{"compound": "tetragonal AgLa3Mg2", "space_group": "P4/mmm, #123", "method": "r2SCAN+D3(BJ)-ATM", "volume per atom [Å³ per atom]": 29.6}
{"compound": "tetragonal SrBa2SiO5", "space_group": "I4/mcm, #140", "method": "r2SCAN+D3(BJ)", "volume per atom [Å³ per atom]": 15.9}
{"compound": "tetragonal RbN3", "space_group": "P4/mmm, #123", "method": "MS0", "volume per atom [Å³ per atom]": 19.8}
{"compound": "rhombohedral BiK2LiF6", "space_group": "R-3, #148", "method": "r²SCAN", "volume per atom [Å³ per atom]": 15.4}
{"compound": "CdAlSbS", "space_group": "R3m", "method": "PET-OMAD-S (machine-learned potential)", "volume per atom [Å³ per atom]": 26.8}
{"compound": "SnPtS2Te2", "space_group": "P3m1", "method": "rVV10", "volume per atom [Å³ per atom]": 25.6}
{"compound": "tetragonal Al2GaAs2Sb", "space_group": "I-4m2, #119", "system": "+0.75% uniaxial strain parallel to [100]", "method": "PET-OMat-S (machine-learned potential)", "volume per atom [Å³ per atom]": 25.9}
{"compound": "Hf3Fe2Ni", "space_group": "P4/mmm", "method": "AM05", "volume per atom [Å³ per atom]": 15.0}
{"compound": "hexagonal Rh3BaB2", "space_group": "P6/mmm, #191", "system": "(0001) in-plane biaxial strain of -2%", "method": "r²SCAN", "volume per atom [Å³ per atom]": 13.7}
{"compound": "Cs3KAu4", "space_group": "Pm-3m", "method": "GGA-PBEsol", "volume per atom [Å³ per atom]": 43.3}
{"compound": "cubic ordered MgTe0.25S0.75", "space_group": "P-43m, #215", "method": "r²SCAN", "volume per atom [Å³ per atom]": 25.0}
{"compound": "cubic GaIrRuMg", "space_group": "F-43m, #216", "method": "HSE", "volume per atom [Å³ per atom]": 14.0}